orthorhombic Bi1 Ca1 Pb1 Tl1 (Pmmm, #47) / r2SCAN+rVV10 / E_form -0.44 eV atom⁻¹
monoclinic Ag2 O3 Te1 (Cm, #8) / r2SCAN / total magnetic moment per atom 0.00 Bohr magnetons per atom
hexagonal Be1 Hf2 Ni1 Si2 (P-6m2, #187) / r2SCAN / V/N 14.7 A^3/atom
orthorhombic Hg3 S1 Te2 (Imm2, #44), temperature: 300, doping: 20 / a relaxation time of 10 fs in r2SCAN with spin-orbit coupling / maximum n-type power factor at room temperature (τ = 10 fs) 1.7 μW/(cm K²) / (S²σ)_max for hole doping (CRTA, τ = 10 fs, T = 300 K) 4.7 μW/(cm K²)
tetragonal Bi1 Hg2 Li5 (P4/mmm, #123) / r2SCAN+rVV10 / total magnetic moment per atom 0.00 Bohr magnetons per atom
AlTi2N3 (I4/mmm) / phonons alone in PBEsol, at 300 K / electron mean free path at room temperature 6.2 nm
orthorhombic Au1 Na1 Te2 (Cmcm, #63) / r2SCAN+rVV10 / V/N 33.3 A^3/atom
monoclinic Bi13 I6 Ni4 (P2/m, #10) / r2SCAN+rVV10 / signed spin polarisation of the current (majority +, minority −) 0.0 % / √⟨v_F²⟩ 5.51 10⁵ m/s / lowest Drude plasma frequency in any crystal direction 0.33 eV / ρλ figure of merit 48.9 10⁻¹⁶ Ω m² / resistivity–mean free path product along the most favorable axis 19.2 10⁻¹⁶ Ω m² / ωp (maximum over directions) 3.89 eV
tetragonal I4 La2 O2 Zn1 (P-4m2, #115) / HSE06 / calculated minimum direct band gap 4.04 eV
SrCaAs2O7 (C2) / r2SCAN+rVV10 / mass per unit volume 3.92 g/cm3 / ΔE vs. competing phases 37 meV atom⁻¹ / atomization energy per atom 5.05 eV atom⁻¹
orthorhombic Hf1 Na1 O3 Rb1 (Cmcm, #63) / r2SCAN / electronic part of the relative permittivity (εel) 2.93 / minimum optical phonon frequency at q = 0 39 cm^-1 / frequency of the highest optical mode at the Γ point (LO–TO splitting included) 760 cm^-1
tetragonal Ca2 Sn3 Te5 (I4/mmm, #139), gap: own, wavelength: 589, thickness: 500 / r2SCAN+rVV10 with independent particles and r2SCAN+rVV10's gap, where absorption reaches 1 per μm / threshold energy hν for an absorption coefficient of 1 per micron 0.59 eV
ThCo2B2 (I4/mmm) / PBEsol / electrical resistivity due to phonon scattering at room temperature along the least resistive direction 6.09 μΩ·cm / maximum-to-minimum directional resistivity ratio 3.20 / ρph(77 K) from Ziman's resistivity formula 1.56 μΩ·cm / relative temperature coefficient of the electron-phonon resistivity, d(ln ρ)/dT, at room temperature 0.403 % per K / Drude relaxation time at room temperature 23.5 fs / Drude plasma frequency ωp from PBEsol 4.30 eV
monoclinic Hg1 S2 Sr1 (C2/m, #12) / PBEsol / E_form -1.13 eV atom⁻¹
orthorhombic Ca1 Cu2 (Imma, #74) / isotropic Eliashberg theory in PBEsol / superconducting critical temperature Tc from the isotropic Eliashberg equations 0.0 K
cubic Ca1 Cs1 F6 Lu1 (F-43m, #216) / r2SCAN / calculated minimum direct band gap 7.06 eV
monoclinic Cl1 F6 O1 V1 (Pm, #6) / r2SCAN+D4 / total magnetic moment per atom 0.00 Bohr magnetons per atom
monoclinic C4 O4 Pb1 (C2/m, #12) / DD-r2SCANH with spin-orbit coupling / calculated band gap 3.65 eV
rhombohedral Al1 Mg1 O4 Sc1 (R3m, #160) / r2SCAN / electronic part of the relative permittivity (εel) 3.41 / lowest optic-mode frequency ω_opt,min 147 cm^-1 / frequency of the highest optical mode at the Γ point (LO–TO splitting included) 811 cm^-1 / Pekar factor 1/ε∞ − 1/ε_0 0.209
ScTiCo6 (Fm-3m) / r2SCAN / current spin polarization -9 % / lowest Drude plasma frequency in any crystal direction 3.56 eV / ωp (maximum over directions) 3.56 eV / ρλ figure of merit 16.8 10⁻¹⁶ Ω m² / resistivity–mean free path product along the most favorable axis 16.8 10⁻¹⁶ Ω m² / (ρλ)_max (worst axis) 16.8 10⁻¹⁶ Ω m²
trigonal Na1 O3 Te1 Tl1 (P31, #144) / r2SCAN+rVV10 / E_form -1.27 eV atom⁻¹
orthorhombic Bi4 Hg3 Li2 Pb1 (Pmmm, #47) / r2SCAN+rVV10, from the optical spectrum / Drude plasma energy ħω_p 7.37 eV
tetragonal Ca1 Li2 P2 (I4/mmm, #139) / r2SCAN / total magnetic moment per atom 0.00 Bohr magnetons per atom
trigonal C6 Cs4 K2 Pd3 (P31m, #157) / HSE06 / calculated minimum direct band gap 2.50 eV